Computed values

- the transition state of the gas-phase ligand exchange Al(CH3)2Cl + TiCl4 → Al(CH3)Cl2 + Ti(CH3)Cl3, singlet path: ωB97X-D3(BJ) Ti-C distance (forming bond) 2.07 Å, Ti-C Mayer bond order (forming bond) 1.07
- transition state of the gas-phase ligand exchange Mo(CH2CHCH2)Cp(CO)2 + TiCl4 → MoCpCl(CO)2 + Ti(CH2CHCH2)Cl3, step 1 of the 2-step singlet mechanism: ωB97X-D3(BJ) Ti-C distance (bond that the reaction forms) 2.21 Å, Ti-C Mayer bond order (bond that the reaction forms) 0.85
- transition state of the gas-phase ligand exchange TiCpCl3 + Al(CH3)3 → Ti(CH3)Cl3 + Al(CH3)2Cp, step 1 of the 2-step singlet mechanism: ωB97X-D3(BJ) Ti-C distance (bond that the reaction breaks) 2.37 Å, Ti-C Mayer bond order (bond that the reaction breaks) 1.35, Al-C distance (bond that the reaction breaks) 2.03 Å, Al-C Mayer bond order (bond that the reaction breaks) 0.69, Ti-C distance (bond that the reaction forms) 2.42 Å, Ti-C Mayer bond order (bond that the reaction forms) 0.54
- activated complex in the gas-phase protolytic reaction Ti(CH₃)Cl₃ + (CH₃)₃CNH₂ → Ti((CH₃)₃CNH)Cl₃ + CH₄, on the singlet surface: ωB97X-D3(BJ) Ti-C distance (breaking bond) 2.36 Å, Ti-C Mayer bond order (breaking bond) 0.66, H-N distance (breaking bond) 1.29 Å, H-N Mayer bond order (breaking bond) 0.34, Ti-N distance (forming bond) 1.99 Å, Ti-N Mayer bond order (forming bond) 0.74
- vapor-phase conversion of Ti(CH₃)Cl₃ to Ti(CH₃CH(CH₃)O)Cl₃ by protonolysis with CH₃CH(CH₃)OH (byproduct CH₄): ωB97X-D3(BJ) Ti-C distance (reacting bond in the first reactant) 2.01 Å, Ti-C Mayer bond order (reacting bond in the first reactant) 1.20, Hirshfeld charge on the Ti in the first reactant 0.45 e, H-O distance (reacting bond in the second reactant) 0.96 Å, H-O Mayer bond order (reacting bond in the second reactant) 0.98